DFT results

Task: estimate the r2SCAN meta-GGA result for Sr2CuTe2F2 (space group P-4m2, tetragonal).
Answer: average Bader volume of Sr 17.9 Å3, average Bader volume of Cu 16.2 Å3, average Bader volume of Te 40.7 Å3 and average Bader volume of F 14.5 Å3